Calculated properties

compound; space group; theory; enthalpy of formation [eV atom⁻¹]
Ag3ZrNbS5; P1, triclinic; r2SCAN+rVV10; -0.9